DFT results

At the DFT (r2SCAN) level, La$_2$Pd$_2$Sn (Immm) shows an elastic modulus c$_{11}$ of 131 GPa, an elastic modulus c$_{12}$ of 68.5 GPa, an elastic modulus c$_{13}$ of 62.5 GPa, an elastic modulus c$_{22}$ of 111 GPa, an elastic modulus c$_{23}$ of 57.4 GPa and an elastic modulus c$_{33}$ of 118 GPa. According to r²SCAN+rVV10, Tl$_3$I$_2$Br (Immm) has an elastic modulus c$_{44}$ of 1.4 GPa, an elastic modulus c$_{55}$ of 22.6 GPa and an elastic modulus c$_{66}$ of 2.1 GPa. At the DFT (r2SCAN) level, AgBi(CO$_3$)$_2$ (C2/c) (remark: elastically unstable) shows an elastic modulus c$_{46}$ of 8.2 GPa. At the DFT (r2SCAN) level, SrCaAl (C2/m) shows an elastic modulus c$_{11}$ of 37.8 GPa, an elastic modulus c$_{12}$ of 13.4 GPa, an elastic modulus c$_{13}$ of 12.0 GPa, an elastic modulus c$_{22}$ of 54.2 GPa, an elastic modulus c$_{23}$ of 13.5 GPa and an elastic modulus c$_{33}$ of 39.0 GPa.